Fe<sub>2</sub>CoAl<sub>4</sub> (No. 139) was studied in PET-OMat-S (machine-learned potential), where its energy of formation equals -0.37 eV/atom.
CrGeO<sub>2</sub> (No. 166) was studied in r2SCAN, where its density equals 5.483 g/cm³, its mean distance to the nearest neighbour equals 2.021 Å, its lattice constant a equals 2.954 Å, its lattice constant c equals 18.84 Å and its mean distance from Cr to its 6 nearest neighbours equals 1.989 Å.
Al<sub>2</sub>SeSBrCl (No. 6) (2/2 SL) was studied in mTASK (remark: doubtful), where its mean electron mass equals 0.47 m_e.
Pb<sub>2</sub>CdSnSe<sub>2</sub>S<sub>2</sub> (No. 10) (2/2 SL) was studied in LDA (remark: doubtful: it includes the strain energy of another functional's geometry), where its energy of formation equals -0.58 eV/atom.